{"compound": "InAlZnSiN4", "space_group": "I-4, #82", "method": "SevenNet-0+D3(BJ) (machine-learned potential)", "formation energy referenced to the I-42m phases of ZnAl2SiN4 and ZnIn2SiN4 [meV per atom]": 0.704}